DFT results

| compound | symmetry | case | theory | bond length d of the most stretched Cu–Cu pair at a tensile strain of 0% [Å] | bond length d of the most stretched Cu–Cu pair at a tensile strain of 1% [Å] | bond length d of the most stretched Cu–Cu pair at a tensile strain of 2.5% [Å] | bond length d of the most stretched Cu–Cu pair at a tensile strain of 5% [Å] | bond length d of the most stretched Cu–Cu pair at a tensile strain of 7.5% [Å] |
|---|---|---|---|---|---|---|---|---|
| cubic copper | Fm-3m, No. 225 | under a constant hydrostatic pressure of 8 GPa, in tension along [100], other stresses relaxed, stress and strain counted from the hydrostatic state | DFT-r2SCAN | 2.490 | 2.497 | 2.509 | 2.530 | 2.553 |